DFT results

Compound; Symmetry; Case; Functional; Remark; Result
copper molybdate-III (100); P-1, #2; 9.3 Å slab; PBEsol+DMFT; not the ground state; "largest long-lived d-shell local moment in the paramagnetic state 0.633 μ_B; instantaneous d-shell moment (maximum over sites) 1.600 μ_B"
wurtzite-derived zinc silicon nitride; -; Pd incorporated on the Si sublattice (PdSi), 1 out of 8; PBEsol+DMFT; -; "largest long-lived d-shell local moment in the paramagnetic state 0.629 μ_B; instantaneous d-shell moment (maximum over sites) 1.206 μ_B"
MgPtNiAl; F-43m; (110) surface, 4.3 Å film; PBEsol+DMFT; -; "largest long-lived d-shell local moment in the paramagnetic state 0.061 μ_B; instantaneous d-shell moment (maximum over sites) 0.925 μ_B; mass enhancement factor 1.194"
Re8CrFeSi6; I-42m, #121; -; PBEsol+DMFT; -; "largest long-lived d-shell local moment in the paramagnetic state 1.377 μ_B; instantaneous d-shell moment (maximum over sites) 2.363 μ_B"
Nb2Ru (001); I4/mmm, #139; 4.8 Å slab; PBEsol+DMFT; -; "largest long-lived d-shell local moment in the paramagnetic state 0.209 μ_B; instantaneous d-shell moment (maximum over sites) 1.785 μ_B; mass enhancement factor 1.192"
Fe5Sn (10-10); P-3m1, #164; 3.5 Å slab; PBEsol+DMFT; -; "largest long-lived d-shell local moment in the paramagnetic state 2.710 μ_B; instantaneous d-shell moment (maximum over sites) 2.842 μ_B"
Pd2NiZn; P4/mmm, #123; -; PBEsol+DMFT; -; "largest long-lived d-shell local moment in the paramagnetic state 0.882 μ_B; instantaneous d-shell moment (maximum over sites) 1.040 μ_B"
LaNiGe; P4/nmm, #129; -; PBEsol+DMFT; -; "largest long-lived d-shell local moment in the paramagnetic state 0.114 μ_B; instantaneous d-shell moment (maximum over sites) 1.018 μ_B; mass enhancement factor 1.241"
MnTi3C2As2; P3m1, #156; N incorporated on the C sublattice (NC) (next to 3 Mn and 3 Ti), 1 out of 8; PBEsol+DMFT; -; "largest long-lived d-shell local moment in the paramagnetic state 1.953 μ_B; instantaneous d-shell moment (maximum over sites) 2.606 μ_B"
Sc2FeRh5B2; P4/mbm, #127; Ta incorporated on the Sc sublattice (TaSc), 1 out of 8; PBEsol+DMFT; -; "largest long-lived d-shell local moment in the paramagnetic state 2.890 μ_B; instantaneous d-shell moment (maximum over sites) 3.027 μ_B"
Sr2Ti2Bi2OF2; Fmmm, #69; Sb incorporated on the Bi sublattice (SbBi), 1 out of 8; PBEsol+DMFT; -; "largest long-lived d-shell local moment in the paramagnetic state 0.310 μ_B; instantaneous d-shell moment (maximum over sites) 1.526 μ_B"
LiFeW2O8; C2/c, #15; neutral vacant O site (VO) (site 3 of 4), 48-site supercell; PBEsol+DMFT; not the ground state; "largest long-lived d-shell local moment in the paramagnetic state 4.726 μ_B; instantaneous d-shell moment (maximum over sites) 4.755 μ_B"